Computed values

| compound | symmetry | system | theory | result |
|---|---|---|---|---|
| Sb4SeTe5 | P1 | +0.5% biaxial strain in the (010) plane | r2SCAN+D3(BJ) | longest distance from Se to its first shell of neighbours 2.861 Å; strain normal to the (010) plane -0.361 % |
| Te5Se7 | P1 | +2% biaxial strain in the (001) plane | PBEsol | longest distance from Se to its first shell of neighbours 2.699 Å; strain normal to the (001) plane -2.499 % |
| ordered GeS0.5Se0.5 | No. 31 | - | rev-vdW-DF2 | longest distance from Se to its first shell of neighbours 2.594 Å |
| PbSnSSe | No. 38 | - | rev-vdW-DF2 | longest distance from Se to its first shell of neighbours 3.013 Å |
| SnSe | No. 63 | -1.5% uniaxial strain along [100] | rVV10 | longest distance from Se to its first shell of neighbours 3.061 Å; mean transverse strain 0.470 % |
| Cs3Bi7Se12 | Cm | +1% uniaxial strain along [100] | PBEsol | longest distance from Se to its first shell of neighbours 3.178 Å; mean transverse strain -0.270 % |
| HfTaSe4 | No. 10 | -1.2% biaxial strain in the (100) plane | PBE+D3(BJ) | longest distance from Se to its first shell of neighbours 2.645 Å; strain normal to the (100) plane 0.490 % |
| HgPSe3 | C2/m | +1% biaxial strain in the (001) plane | PBE+D3(BJ) | longest distance from Se to its first shell of neighbours 2.216 Å; strain normal to the (001) plane -0.645 % |
| Al6Se7 | P21/m | +2% biaxial strain in the (100) plane | PBE | longest distance from Se to its first shell of neighbours 2.780 Å; strain normal to the (100) plane -1.181 % |
| ZrSnS2Se2 | No. 5 | -3% uniaxial strain along [010] | PBE | longest distance from Se to its first shell of neighbours 2.566 Å; mean transverse strain 1.641 % |
| Sn4S5SeTe2 | No. 8 | +3% biaxial strain in the (010) plane | PBEsol | longest distance from Se to its first shell of neighbours 2.740 Å; strain normal to the (010) plane -1.412 % |
| SnGe3SSe3 | No. 25 | at 4 GPa | PBEsol | longest distance from Se to its first shell of neighbours 2.945 Å; change in volume -6.457 % |